{"formula": "dication [Ga(C₂H₃O₃)(H₂O)₄]²⁺ in water", "case": "octahedral, singlet, ligand bound by 1 alcohol OH and 1 carboxyl O, protonated at coordinated alcohol O; ligand, in any protonation state: glycolate", "xc": "ωB97M-V/SMD//B3LYP-D4 with no outer waters", "intrinsic atomic orbital partial charge on gallium [e]": 1.40, "intrinsic atomic orbital charge on the glycolate ligand [e]": -0.40, "mean IAO charge of the aqua ligands [e]": 0.25, "IAO charge on the most positive H [e]": 0.460}
{"formula": "unimolecular decomposition of MoO₂HCl(g) to MoO₂H(g) and Cl(g)", "xc": "B2GP-PLYP-D3(BJ)//ωB97X-D3(BJ)", "remark": "not checked against measurements", "BDE(0 K) [eV]": 4.60}